Simulation summary

[r²SCAN+rVV10] C4H8CuN4O8 [C2/c, no. 15]: average atomic basin volume of copper from Bader analysis = 9.6 Å³, average atomic basin volume of carbon from Bader analysis = 9.0 Å³, average atomic basin volume of oxygen from Bader analysis = 15.2 Å³, average atomic basin volume of nitrogen from Bader analysis = 8.9 Å³, average atomic basin volume of hydrogen from Bader analysis = 3.2 Å³
[r²SCAN] BBaF3O [P2_1/c, no. 14]: average atomic basin volume of barium from Bader analysis = 23.1 Å³, average atomic basin volume of boron from Bader analysis = 1.1 Å³, average atomic basin volume of oxygen from Bader analysis = 13.5 Å³, average atomic basin volume of fluorine from Bader analysis = 13.4 Å³
[r²SCAN+rVV10] Br3Cs2ISn [I4mm, no. 107]: average atomic basin volume of cesium from Bader analysis = 41.8 Å³, average atomic basin volume of tin from Bader analysis = 22.1 Å³, average atomic basin volume of iodine from Bader analysis = 60.0 Å³, average atomic basin volume of bromine from Bader analysis = 41.7 Å³
[r²SCAN+rVV10] Au2BaGeS4 [I222, no. 23]: average atomic basin volume of barium from Bader analysis = 27.8 Å³, average atomic basin volume of gold from Bader analysis = 25.8 Å³, average atomic basin volume of germanium from Bader analysis = 12.7 Å³, average atomic basin volume of sulfur from Bader analysis = 26.3 Å³
[r²SCAN] AlAu4Cu2 [I4/mmm, no. 139]: average atomic basin volume of copper from Bader analysis = 11.5 Å³, average atomic basin volume of gold from Bader analysis = 21.4 Å³, average atomic basin volume of aluminum from Bader analysis = 6.1 Å³
[r²SCAN] CaO [Pm-3m]: average atomic basin volume of calcium from Bader analysis = 10.9 Å³, average atomic basin volume of oxygen from Bader analysis = 13.5 Å³
[r²SCAN] Y2Pd5Cu2Zn [P4/mbm]: average atomic basin volume of yttrium from Bader analysis = 14.4 Å³, average atomic basin volume of palladium from Bader analysis = 19.4 Å³, average atomic basin volume of copper from Bader analysis = 12.5 Å³, average atomic basin volume of zinc from Bader analysis = 14.3 Å³
[r²SCAN] SrLa2In9 [P4/mmm]: average atomic basin volume of strontium from Bader analysis = 19.1 Å³, average atomic basin volume of lanthanum from Bader analysis = 23.9 Å³, average atomic basin volume of indium from Bader analysis = 29.0 Å³
[r²SCAN] Ag2Ca2Si [Immm, no. 71]: average atomic basin volume of calcium from Bader analysis = 15.0 Å³, average atomic basin volume of silver from Bader analysis = 26.5 Å³, average atomic basin volume of silicon from Bader analysis = 30.2 Å³
[r²SCAN+U] B2CdCu2O6 [P2_1/c, no. 14]: average atomic basin volume of copper from Bader analysis = 10.3 Å³, average atomic basin volume of cadmium from Bader analysis = 14.8 Å³, average atomic basin volume of boron from Bader analysis = 1.6 Å³, average atomic basin volume of oxygen from Bader analysis = 13.7 Å³
[r²SCAN+rVV10] ClSe2ThTl [P2_1/m, no. 11]: average atomic basin volume of thallium from Bader analysis = 31.7 Å³, average atomic basin volume of thorium from Bader analysis = 21.9 Å³, average atomic basin volume of selenium from Bader analysis = 35.9 Å³, average atomic basin volume of chlorine from Bader analysis = 36.2 Å³
[r²SCAN] FePdSb6 [C2/m, no. 12]: average atomic basin volume of iron from Bader analysis = 13.5 Å³, average atomic basin volume of palladium from Bader analysis = 20.1 Å³, average atomic basin volume of antimony from Bader analysis = 27.1 Å³
[r²SCAN] PtS2V [R-3m, no. 166]: average atomic basin volume of platinum from Bader analysis = 20.1 Å³, average atomic basin volume of vanadium from Bader analysis = 8.5 Å³, average atomic basin volume of sulfur from Bader analysis = 17.1 Å³
[r²SCAN] MnPd3Al [Cmcm]: average atomic basin volume of manganese from Bader analysis = 10.5 Å³, average atomic basin volume of palladium from Bader analysis = 18.6 Å³, average atomic basin volume of aluminum from Bader analysis = 6.8 Å³
[r²SCAN] GeIn2Li2S6 [Cc, no. 9]: average atomic basin volume of lithium from Bader analysis = 4.1 Å³, average atomic basin volume of indium from Bader analysis = 18.1 Å³, average atomic basin volume of germanium from Bader analysis = 12.1 Å³, average atomic basin volume of sulfur from Bader analysis = 32.7 Å³
[r²SCAN] CaSi2Zn2 [P4/nmm, no. 129]: average atomic basin volume of calcium from Bader analysis = 13.8 Å³, average atomic basin volume of zinc from Bader analysis = 15.9 Å³, average atomic basin volume of silicon from Bader analysis = 21.9 Å³
[r²SCAN] NZr3 [Cmme, no. 67]: average atomic basin volume of zirconium from Bader analysis = 19.7 Å³, average atomic basin volume of nitrogen from Bader analysis = 12.7 Å³
[r²SCAN] Sc3InO [Cmcm]: average atomic basin volume of scandium from Bader analysis = 14.5 Å³, average atomic basin volume of indium from Bader analysis = 37.7 Å³, average atomic basin volume of oxygen from Bader analysis = 12.5 Å³
[r²SCAN] Au2Y6Zn [Immm, no. 71]: average atomic basin volume of yttrium from Bader analysis = 22.4 Å³, average atomic basin volume of gold from Bader analysis = 34.6 Å³, average atomic basin volume of zinc from Bader analysis = 39.4 Å³
[r²SCAN+U+rVV10] FrFeBr4 [P21/c]: average atomic basin volume of francium from Bader analysis = 43.1 Å³, average atomic basin volume of iron from Bader analysis = 12.4 Å³, average atomic basin volume of bromine from Bader analysis = 39.4 Å³
[r²SCAN+rVV10] Cl8Ga2Mg [C2/c, no. 15]: average atomic basin volume of magnesium from Bader analysis = 5.5 Å³, average atomic basin volume of gallium from Bader analysis = 10.9 Å³, average atomic basin volume of chlorine from Bader analysis = 31.3 Å³
[r²SCAN+rVV10] RbAgThS3 [Cmcm]: average atomic basin volume of rubidium from Bader analysis = 27.5 Å³, average atomic basin volume of silver from Bader analysis = 19.9 Å³, average atomic basin volume of thorium from Bader analysis = 20.6 Å³, average atomic basin volume of sulfur from Bader analysis = 30.9 Å³
[r²SCAN] B2GeO6Sr [R-3, no. 148]: average atomic basin volume of strontium from Bader analysis = 16.6 Å³, average atomic basin volume of germanium from Bader analysis = 5.9 Å³, average atomic basin volume of boron from Bader analysis = 1.6 Å³, average atomic basin volume of oxygen from Bader analysis = 13.8 Å³
[r²SCAN] TaV4W3 [Pmmm]: average atomic basin volume of tantalum from Bader analysis = 17.2 Å³, average atomic basin volume of vanadium from Bader analysis = 10.7 Å³, average atomic basin volume of tungsten from Bader analysis = 19.3 Å³